DFT results

| Formula | Space group | System | Functional | Result | lab value |
|---|---|---|---|---|---|
| cubic Ag2O | Pn-3m | - | MACE-MPA-0 (machine-learned potential) | lowest ω_opt(Γ) (< 0 if imaginary) 29.03 cm⁻¹ | - |
| MoSTe3W | P3m1 | +3.6% shear strain between [11-20] and [0001] | rVV10 | lowest ω_opt(Γ) (< 0 if imaginary) 19.64 cm⁻¹ | - |
| MgZnSe2 | P3m1 | +1.6% biaxial strain in the (0001) plane | PET-OMAD-S+D3(BJ) (machine-learned potential) | lowest ω_opt(Γ) (< 0 if imaginary) 46.26 cm⁻¹ | - |
| hexagonal diamond Si | P63/mmc | - | GGA-PBEsol | lowest ω_opt(Γ) (< 0 if imaginary) 94.04 cm⁻¹ | - |
| Al2BN3 | Immm | - | PET-MAD-S 1.6 (machine-learned potential) | lowest ω_opt(Γ) (< 0 if imaginary) -768.7 cm⁻¹ | - |
| HfNbSi8Ti2 | Amm2 | - | SevenNet-l3i5 (machine-learned potential) | lowest ω_opt(Γ) (< 0 if imaginary) 117.5 cm⁻¹ | - |
| BeS2TeZn2 | Imm2 | - | GGA-PBE | lowest ω_opt(Γ) (< 0 if imaginary) 71.09 cm⁻¹; average electronic part of the relative permittivity 6.681; static refractive index n(0) averaged over directions 2.585 | - |
| tetragonal perovskite BaO3Ti | - | at 4 GPa | optB88-vdW | lowest ω_opt(Γ) (< 0 if imaginary) -135.6 cm⁻¹ | - |
| Ti4AlN3 | P63/mmc | - | GGA-PBEsol | lowest ω_opt(Γ) (< 0 if imaginary) 69.28 cm⁻¹ | - |
| Ga6N8ScY | C2/m | - | SevenNet-0 (machine-learned potential) | lowest ω_opt(Γ) (< 0 if imaginary) -174.6 cm⁻¹ | - |
| matlockite-type BrCaH | - | - | PBE+D3 | lowest ω_opt(Γ) (< 0 if imaginary) 77.86 cm⁻¹ | - |
| MgCu2-type V2Zr | - | - | SevenNet-0 (machine-learned potential) | lowest ω_opt(Γ) (< 0 if imaginary) 40.25 cm⁻¹ | - |
| tetragonal OSn | - | +1.5% biaxial strain in the (001) plane | r2SCAN+D3(BJ)-ATM | lowest ω_opt(Γ) (< 0 if imaginary) 111.6 cm⁻¹ | - |
| β-ClCu | - | -1.5% biaxial strain in the (0001) plane | DFT-LDA | lowest ω_opt(Γ) (< 0 if imaginary) 34.57 cm⁻¹ | - |
| Al2CuTi3 | P2/m | - | MACE-MPA-0 (machine-learned potential) | lowest ω_opt(Γ) (< 0 if imaginary) 107.7 cm⁻¹ | - |
| brannerite-type O6ThTi2 | - | +3% uniaxial strain along [001] | SevenNet-l3i5 (machine-learned potential) | lowest ω_opt(Γ) (< 0 if imaginary) 100.0 cm⁻¹ | - |
| AlAsInSb | Pmm2 | - | PET-OMat-S (machine-learned potential) | lowest ω_opt(Γ) (< 0 if imaginary) 58.61 cm⁻¹ | - |
| Ba2O6SnZr | P4/mmm | +3.6% biaxial strain in the (110) plane | GGA-PBEsol | lowest ω_opt(Γ) (< 0 if imaginary) 54.18 cm⁻¹; average electronic part of the relative permittivity 4.765; static refractive index n(0) averaged over directions 2.183 | - |
| NbO6Pb2Zr | P4/mmm | on the lattice of Pb2NbTiO6 | SevenNet-l3i5 (machine-learned potential) | lowest ω_opt(Γ) (< 0 if imaginary) -107.4 cm⁻¹ | - |
| Cu2Pt3 | P-3m1 | - | SevenNet-0 (machine-learned potential) | lowest ω_opt(Γ) (< 0 if imaginary) 64.40 cm⁻¹ | - |
| Al2AsSb | R3m | +3.6% shear strain between [0001] and [1-100] | GGA-PBEsol | lowest ω_opt(Γ) (< 0 if imaginary) 55.38 cm⁻¹ | - |
| CuPb3Zr5 | P6_3/mcm | at 2 GPa | GGA-PBE | lowest ω_opt(Γ) (< 0 if imaginary) 42.45 cm⁻¹ | - |
| GdScFe4 | F-43m | - | SevenNet-0 (machine-learned potential) | lowest ω_opt(Γ) (< 0 if imaginary) 112.8 cm⁻¹ | - |
| GeSi | Pmma | +1% biaxial strain in the (001) plane | PET-OMat-S (machine-learned potential) | lowest ω_opt(Γ) (< 0 if imaginary) 104.0 cm⁻¹ | - |
| L10 FePt | P4/mmm | - | PET-OMat-S (machine-learned potential) | lowest ω_opt(Γ) (< 0 if imaginary) 155.2 cm⁻¹ | - |
| AlBN2 | - | nanosheet | GGA-PBEsol | lowest ω_opt(Γ) (< 0 if imaginary) 191.2 cm⁻¹ | - |
| 2H-AlN | - | -1.5% biaxial strain in the (0001) plane | GGA-PBE | lowest ω_opt(Γ) (< 0 if imaginary) 231.4 cm⁻¹; average electronic part of the relative permittivity 4.510 | unstrained AlN (P63mc): electronic permittivity 4.6 |
| In2SSe | P-6m2 | - | PBE+D3(BJ) | lowest ω_opt(Γ) (< 0 if imaginary) 20.13 cm⁻¹ | - |
| AgNaO | F-43m | +1% biaxial strain in the (001) plane | PET-MAD-S 1.6 (machine-learned potential) | lowest ω_opt(Γ) (< 0 if imaginary) 114.1 cm⁻¹ | - |
| CdCl2-type Cl2Ni | R-3m | +2% biaxial strain in the (0001) plane | r2SCAN+rVV10 | lowest ω_opt(Γ) (< 0 if imaginary) 173.2 cm⁻¹ | - |
| AlCu2InO4 | P-3m1 | - | GGA-PBEsol | lowest ω_opt(Γ) (< 0 if imaginary) 48.83 cm⁻¹ | - |
| rock-salt InSb | Fm-3m | +1.5% biaxial strain in the (001) plane | SevenNet-l3i5 (machine-learned potential) | lowest ω_opt(Γ) (< 0 if imaginary) -25.90 cm⁻¹ | - |